## Ni5Ag2Sn [I4/mmm, no. 139]
DFT-r2SCAN results
remark: doubtful: it includes the strain energy of another functional's geometry
formation energy per atom: 0.11 eV per atom

## Hf3MoC4 [I4/mmm]
DFT-PBEsol results
formation energy per atom: -0.74 eV per atom

## Al8N2P4SbAs [Fmm2, no. 42]
DFT-r2SCAN results
maximum first-shell bond length around arsenic: 2.420 angstrom

## B2 RhAl [Pm-3m], -0.75% biaxial strain in the (001) plane
AM05 results
density of electronic states g(E) within roughly 0.2 eV on either side of the Fermi level: 0.299 states/eV per atom
mean magnitude of the group velocity on the Fermi surface: 5.356 10⁵ m/s
total energy per atom referenced to zero strain: 1.756 meV per atom
average in-plane stress (tensile positive): -2.675 GPa

## Cs2TlGaCl6 [P4/mmm]
PET-OMAD-S (machine-learned potential) results
elastic stiffness constant C44: 7.75 GPa
ν_H: 0.319
longitudinal wave speed c_L in a polycrystal: 3.122 km/s
transverse wave speed c_T in a polycrystalline solid: 1.608 km/s
elastic-constant Debye temperature T_D: 172.7 K

## Na4SnP2 [R-3m, no. 166]
MACE-MPA-0 (machine-learned potential) results
formation energy per atom: -0.22 eV per atom

## Mn2STe [Pmc2_1, no. 26]
DFT-PBEsol results
remark: without LO-TO splitting
highest-frequency Γ mode without LO–TO splitting: 294 cm⁻¹

## WTiS2Se2 [P-6m2, no. 187], +1.2% biaxial strain in the (0001) plane
rev-vdW-DF2 results
calculated energy band gap: 0.00 eV